DFT results

Compound & Symmetry & System & Functional & Remark & Surface energy [J/m2] \\
\hline
(151) Mo$_{2}$W$_{2}$Ta$_{5}$B$_{2}$ surface & Cmmm, No. 65 & - & DFT (r2SCAN) & - & 3.4 \\
(111) AgKSe$_{2}$ surface & P4/mbm, No. 127 & - & r²SCAN+rVV10 & perhaps lowered by a distortion & 0.4 \\
(001) CaCs$_{4}$P surface & P4/nmm, No. 129 & - & DFT (r2SCAN) & - & 0.1 \\
LiZr3Co3SnBi2 & P3m1 & (0001) surface, no spin & r²SCAN+rVV10 & may be polar & 1.8 \\
(152) Zn$_{2}$SiS$_{2}$ surface & Imm2, No. 44 & - & DFT (r2SCAN) & - & 0.7 \\
Hf4BiN2 & R-3m & (0001) surface & r²SCAN+rVV10 & - & 0.2 \\
(10$\bar{1}$1) Ca$_{2}$SiO$_{3}$CN$_{2}$ surface & P$\bar{6}$2m, No. 189 & - & DFT (r2SCAN) & may be polar & 1.1 \\
(10$\bar{1}$0) 2H-ZnS surface & - & - & r²SCAN+rVV10 & - & 0.6 \\
(010) monoclinic As$_{2}$Se$_{3}$ surface & P2$_{1}$/c, No. 14 & - & r²SCAN+rVV10 & - & 0.2 \\
(0001) Sc$_{2}$KTe$_{4}$ surface & R$\bar{3}$m, No. 166 & - & DFT (r2SCAN) & - & 0.2 \\
Mg2HfIr2Ag & P-3m1 & (0001) surface & DFT (r2SCAN) & - & 1.1 \\
(31$\bar{3}$) GaCd$_{2}$AgSe$_{2}$S$_{2}$ surface & Cm, No. 8 & - & r²SCAN+rVV10 & - & 0.4 \\
(0001) VCu$_{2}$Te$_{2}$ surface & P$\bar{3}$m1, No. 164 & - & r²SCAN+rVV10 & - & 0.4 \\
(100) TiN surface & - & - & DFT (r2SCAN) & - & 1.5 \\
(100) In$_{16}$O$_{17}$ surface & Amm2, No. 38 & - & DFT (r2SCAN) & - & 0.7 \\
(331) Co$_{3}$Mn surface & Fm$\bar{3}$m, No. 225 & - & DFT (r2SCAN) & - & 2.4 \\
MgTiSb2O8(100) & Immm & - & DFT (r2SCAN) & - & 0.7 \\
alpha-GeSe & Pnma & (001) surface & r²SCAN+D4 & - & 0.3 \\
(111) alpha-RuP$_{4}$ surface & - & - & DFT (r2SCAN) & - & 1.2 \\
YZrPd6 & P63/mmc & (20-21) surface & DFT (r2SCAN) & - & 1.8 \\
BeInAlSiAs4 & I-4 & (110) surface & r²SCAN+rVV10 & may be polar & 1.0 \\
(10$\bar{1}$) Al$_{19}$Ga$_{5}$Fe$_{7}$ surface & Pm, No. 6 & NM calculation & DFT (r2SCAN) & may be polar & 1.6 \\
(010) BiLa$_{2}$Rb$_{4}$SbF$_{16}$ surface & P1, No. 1 & - & DFT (r2SCAN) & - & 0.3 \\
Be2SnSiP4 & I-4 & (110) surface & DFT (r2SCAN) & - & 1.1 \\
(010) Ga$_{4}$Zn$_{9}$Te$_{11}$ surface & Pm, No. 6 & - & DFT (r2SCAN) & - & 0.3 \\
(310) Sc$_{3}$AsSe$_{3}$ surface & I4$_{1}$32, No. 214 & - & r²SCAN+rVV10 & - & 0.8 \\
Co3Ni12Ga & Im-3m & (110) surface & DFT (r2SCAN) & - & 2.4 \\
(001) Nb$_{3}$TiY$_{2}$N$_{8}$ surface & Cm, No. 8 & - & DFT (r2SCAN) & - & 1.6 \\
(110) SiSe$_{2}$O$_{6}$ surface & P4$_{2}$/m, No. 84 & - & r²SCAN+rVV10 & perhaps lowered by a distortion & 0.1 \\
(102) PtKRb surface & Pnma, No. 62 & - & r²SCAN+rVV10 & - & 0.4 \\
(010) SnCu$_{2}$SrGeTe$_{4}$ surface & Cm, No. 8 & - & r²SCAN+rVV10 & - & 0.5 \\
(10$\bar{1}$1) Ti$_{2}$NaSbO$_{6}$ surface & R3, No. 146 & - & DFT (r2SCAN) & - & 0.8 \\